Task: estimate the PBEsol result for an NbOI2-type monolayer of TiOCl2 (uniform polarization reversal at fixed lattice) (remark: not checked against measurements).
Answer: polarization reversal barrier 102.74 meV per 8-atom cell